MACE-MPA-0 (machine-learned potential) run on TlMnVCl6 (P312), neutral Cu interstitial, 27-atom cell, from the pure elements finished: defect formation energy = 0.72 eV
r2SCAN+D3(BJ)-ATM run on Cs6OTe2 (No. 225), As(Te) defect, doped with 12.5% arsenic finished: calculated widest gap near the Fermi level = 1.462 eV, calculated gap between filled and empty levels = 0.000 eV